| compound | symmetry | system | theory | remark | surface energy [J/m2] |
|---|---|---|---|---|---|
| YZnAsO | P4/nmm | (102) surface | r²SCAN | - | 0.74 |
| FeSi-type TcSi | - | (111) face | r²SCAN | - | 2.47 |
| VCr8 | I4/mmm | (211) surface | r²SCAN | - | 2.91 |
| Sc4ZnAl3 | R-3m | (10-14) surface | r²SCAN | - | 1.64 |
| In6 Se7 | P21/m, no. 11 | (10-2) face | r2SCAN+rVV10 | - | 0.41 |
| Cu2 Ge1 S3 Te1 Zn1 | P1, no. 1 | (011) face | r²SCAN | - | 0.42 |
| CsLa2Ti2NbO10 | P4mm | (103) surface | r²SCAN | - | 1.02 |
| Cr1 O6 Tb1 Te1 | P-31c, no. 163 | (10-13) face | r2SCAN+U | may be polar | 1.38 |
| CuAu-type In0.5Ga0.5P | - | (100) face | r2SCAN+rVV10 | - | 0.92 |
| CdBeS2 | Pna21 | (110) surface | r²SCAN | - | 0.48 |
| orthorhombic CdP2 | - | (111) face | r2SCAN+rVV10 | may be polar | 0.81 |
| Zr2Zn | I4/mmm | (213) surface | r2SCAN+rVV10 | - | 1.98 |
| ordered SrTe0.25Se0.75 | R3m, no. 160 | (11-20) face | r2SCAN+rVV10 | - | 0.47 |
| monoclinic Sr2CaWO6 | - | (11-3) face | r²SCAN | - | 1.16 |
| La1 Pd5 | P6/mmm, no. 191 | (21-30) face | r²SCAN | - | 1.47 |
| C1 Ga2 Ti6 | P4/mmm, no. 123 | (100) face | r²SCAN | - | 1.90 |
| perovskite CaRhO3 | - | (001) face | r²SCAN | - | 1.46 |
| ω-RuCu2Al7 | - | (103) face | r²SCAN | - | 1.49 |
| Al1 Si2 Tb1 | P-3m1, no. 164 | (10-12) face | r²SCAN | - | 0.80 |
| LiLa3Ti4O12 | Cm | (100) surface | r2SCAN+rVV10 | - | 1.43 |
| Au5 Mn1 | Pmmn, no. 59 | (010) face | r²SCAN | - | 1.09 |
| As5 Fe12 | R32, no. 155 | (10-11) face | r2SCAN+rVV10 | - | 1.44 |
| Fe13 Rh3 | P4/mmm, no. 123 | (111) face | r²SCAN | - | 2.65 |
| chalcopyrite MgSnAs2 | - | (103) face | r2SCAN+rVV10 | - | 0.84 |
| Al1 C1 Hf1 Ta1 | P63mc, no. 186 | (10-10) face | r²SCAN | - | 2.11 |
| O2 Pb3 Sr9 | P-3m1, no. 164 | (01-12) face | r²SCAN | - | 0.55 |
| Au4 In2 Na1 | I4/mmm, no. 139 | (001) face | r²SCAN | - | 0.55 |
| Al1 Tb2 | Pnma, no. 62 | (012) face | r²SCAN | - | 1.19 |
| Ba4 Bi2 O1 | I4mm, no. 107 | (112) face | r²SCAN | - | 0.52 |
| mullite-type Al5O6(BO3) | - | (021) face | r²SCAN | may be polar | 1.44 |
| Ba1 Mg4 Si3 | P4/mmm, no. 123 | (102) face | r²SCAN | - | 0.76 |
| O4 Pb1 Zr1 | I41/a, no. 88 | (101) face | r²SCAN | - | 1.08 |